gas-phase reaction Al(CH3CH(CH2)CH3)2I → Al(CH3CH(CH2)CH3)(CH3)I + CH3CHCH2 by PBE0-D3(BJ) (remark: the same calculation in ωB97M-V missed its lab check on main-group barriers) → ΔH‡ at 298 K for one step 141.6 kJ mol⁻¹, activation entropy at 298 K and 1 bar (one step) -10 J/(mol K)
gas-phase reaction SbBr3 + NH3 → SbBr2(NH2) + HBr by PBE0-D3(BJ)//ωB97M-V (remark: not checked against measurements; the saddle lies below the separated products; the barrier from the reactants' complex may be much higher) → ΔH‡ (298 K), one step, relative to separated reactants 48.0 kJ mol⁻¹
gas-phase reaction Ga(OMe)3 + H2S → Ga(OMe)2(SH) + MeOH by ωB97M-V//PBE0-D3(BJ) (remark: not checked against measurements; the reactants first form a complex; the barrier from the reactants' complex may be much higher) → ΔH‡ (298 K), one step, relative to separated reactants -19.3 kJ mol⁻¹, single-step Gibbs energy of the transition state relative to separated reactants at 298 K and 1 bar 28 kJ mol⁻¹, single-step Gibbs energy of the transition state relative to separated reactants at 500 K and 1 bar 60 kJ mol⁻¹, single-step Gibbs energy of the transition state relative to separated reactants at 700 K and 1 bar 91 kJ mol⁻¹
gas-phase reaction B(NEt2)3 + H2S → B(NEt2)2(SH) + HNEt2 by r2SCAN-D4//PBE0-D3(BJ) (remark: not checked against measurements; the barrier from the reactants' complex may be much higher) → ΔH‡ (298 K), one step, relative to separated reactants 67.6 kJ mol⁻¹
the gas-phase reaction Al(N(CH3)2)(CH3)2 → AlH(CH3)2 + CH3NCH2 by optB88-vdW//PBE0-D3(BJ) (remark: the same calculation in ωB97M-V missed its lab check on main-group barriers; the saddle lies below the separated products) → ΔH‡ at 298 K for one step 140.6 kJ mol⁻¹
gas-phase reaction TaCl4(OEt) → TaCl4(OH) + C2H4 by ωB97M-V//PBE0-D3(BJ) (remark: not checked against measurements) → enthalpy of activation, ΔH‡, at T = 298 K for one step 196.1 kJ mol⁻¹, Δ‡G (one step, 298 K, 1 bar) 195 kJ mol⁻¹, Δ‡G (one step, 500 K, 1 bar) 193 kJ mol⁻¹, Δ‡G (one step, 700 K, 1 bar) 191 kJ mol⁻¹
the gas-phase reaction AlEt3 + H2S → AlEt2(SH) + C2H6 by ωB97M(2)//PBE0-D3(BJ) (remark: not checked against measurements; the barrier from the reactants' complex may be much higher) → ΔH‡ (298 K), one step, relative to separated reactants 15.1 kJ mol⁻¹
gas-phase reaction Hf(CH3O)3Cp + C6H5OH → Hf(OC6H5)(CH3O)2Cp + CH3OH, second reactant: a molecular model of a phenolic hydroxyl; surface modeled: an oxidised carbon mask, or a resist by r2SCAN-D4//ωB97X-D3(BJ) (remark: not checked against measurements; the saddle lies below the separated products) → enthalpy of the singlet transition state relative to the separated reactants at 298 K -26.9 kJ mol⁻¹
addition RuO₄(g) + SiH₄(g) → RuO₂(SiH₃O)(OH)(g) by r2SCAN-D4//ωB97X-D3(BJ) (remark: not checked against measurements) → enthalpy of the singlet transition state relative to the separated reactants at 298 K 21.2 kJ mol⁻¹
insertion reaction TiCl₄ + SiCl₂ → Ti(SiCl₃)Cl₃ in the gas phase by ωB97M-V//ωB97X-D3(BJ) (remark: this method missed its lab check on activation energies; a lower saddle may exist) → enthalpy of the singlet transition state relative to the separated reactants at 298 K -9.1 kJ mol⁻¹
abstraction TiCl₄(g) + SiCl₃(g) → TiCl₃(g) + SiCl₄(g) by ωB97M-V//ωB97X-D3(BJ) (remark: this method missed its lab check on activation energies) → enthalpy barrier at 298 K with respect to the free reactants on the doublet potential energy surface -6.3 kJ mol⁻¹
the gas-phase oxidative addition Ru(CH2CHCHCH2)(CO)2 + SiH2Cl2 → Ru(CH2CHCHCH2)(SiH2Cl)Cl(CO)2 by PW6B95-D3(BJ)//ωB97X-D3(BJ) (remark: the same calculation in ωB97M-V missed its lab check on activation energies) → enthalpy of the singlet transition state relative to the separated reactants at 298 K -15.1 kJ mol⁻¹
gas-phase reaction MoOF4 + Si(NH2)4 → MoO(NHSi(NH2)3)F3 + HF, second reactant: a molecular model of an amino group; surface modeled: silicon nitride by ωB97M-V//ωB97X-D3(BJ) (remark: not checked against measurements; part of the path wasn't followed, so the barrier may be higher) → enthalpy of the singlet transition state relative to the separated reactants at 298 K 18.4 kJ mol⁻¹
homogeneous gas-phase silylation step TaF₅ + SiH₄ → Ta(SiH₃)F₄ + HF by ωB97M-V//ωB97X-D3(BJ) (remark: not checked against measurements) → enthalpy of the singlet transition state relative to the separated reactants at 298 K 185.1 kJ mol⁻¹
gas-phase reaction Rh(thd)(cod) + H2 → RhH(cod) + Hthd, cod: 1,5-cyclooctadiene, thd: 2,2,6,6-tetramethyl-3,5-heptanedionato by ωB97M(2)//PBE0-D3(BJ) (remark: not checked against measurements; the saddle lies below the separated products; oxidative addition wasn't searched) → ΔH‡ (298 K), one step, relative to separated reactants 120.0 kJ mol⁻¹
gas-phase reaction TiCp(NMe2)3 + H2 → TiH(NMe2)3 + CpH by ωB97M(2)//PBE0-D3(BJ) (remark: not checked against measurements) → ΔH‡ (298 K), one step, relative to separated reactants 210.3 kJ mol⁻¹
gas-phase reaction SiI3N(C(CH3)(NCH3))(CH3) → CH3NC(CH3)NCH2 + SiHI3 by ωB97M(2)//PBE0-D3(BJ) (remark: the same calculation in ωB97M-V missed its lab check on main-group barriers) → ΔH‡ at 298 K for one step 242.8 kJ mol⁻¹
the gas-phase reaction MoOF4 + SiF(OH)(OSiH3)2 → MoO(OSiF(OSiH3)2)F3 + HF, second reactant: a molecular model of a silanol beside a fluoride; surface modeled: silica by PBE0-D3(BJ)//ωB97X-D3(BJ) (ωB97X-V for some structures) (remark: not checked against measurements) → enthalpy of the singlet transition state relative to the separated reactants at 298 K 11.0 kJ mol⁻¹
gas-phase reaction Zn(C2H5)(dmap) → ZnH(C2H5) + CH3N(CH3)CH2C(CH3)O, dmap: 1-dimethylamino-2-propoxide by optB88-vdW//PBE0-D3(BJ) (remark: the same calculation in ωB97M-V missed its lab check on main-group barriers; the saddle lies below the separated products) → ΔH‡ at 298 K for one step 127.5 kJ mol⁻¹
gas-phase reaction GeH4 → GeH2 + H2 by ωB97M-V//PBE0-D3(BJ) (remark: this method missed its lab check) → enthalpy of activation, ΔH‡, at T = 298 K for one step 208.0 kJ mol⁻¹, Δ‡G (one step, 298 K, 1 bar) 201 kJ mol⁻¹, Δ‡G (one step, 500 K, 1 bar) 197 kJ mol⁻¹, Δ‡G (one step, 700 K, 1 bar) 193 kJ mol⁻¹
gas-phase reaction MgEt2 → MgHEt + C2H4 by PBE0-D3(BJ) (remark: not checked against measurements) → enthalpy of activation, ΔH‡, at T = 298 K for one step 130.0 kJ mol⁻¹, entropy of activation at 298 K and 1 bar (one step) -12 J/(mol K)
the gas-phase reaction SiH3(NEt2) + H2O → SiH3(OH) + HNEt2 by CCSD(T)//PBE0-D3(BJ) (remark: not checked against measurements; the barrier from the reactants' complex may be much higher) → ΔH‡ (298 K), one step, relative to separated reactants 67.9 kJ mol⁻¹
gas-phase reaction MoCpMe(CO)3 + NH3 → MoMe(NH2)(CO)3 + CpH by ωB97M-V//PBE0-D3(BJ) (remark: not checked against measurements; the barrier from the reactants' complex may be much higher) → ΔH‡ (298 K), one step, relative to separated reactants 224.2 kJ mol⁻¹, single-step Gibbs energy of the transition state relative to separated reactants at 298 K and 1 bar 265 kJ mol⁻¹, single-step Gibbs energy of the transition state relative to separated reactants at 500 K and 1 bar 295 kJ mol⁻¹, single-step Gibbs energy of the transition state relative to separated reactants at 700 K and 1 bar 324 kJ mol⁻¹
gas-phase reaction Zr(N(CH3)2)4 → ZrH(N(CH3)2)3 + CH3NCH2 by r2SCAN-D4//PBE0-D3(BJ) (remark: the same calculation in ωB97M-V missed its lab check on main-group barriers; the saddle lies below the separated products) → ΔH‡ at 298 K for one step 169.5 kJ mol⁻¹